Calculated properties

With hybrid DFT (HSE06), we obtain for rhombohedral Tl2PbW2O8 in R-3m a theoretical Eg (direct) of 4.56 eV.
Calculations on orthorhombic Pd3S in Cmcm with DFT (r2SCAN) yield a B0 of 126 GPa.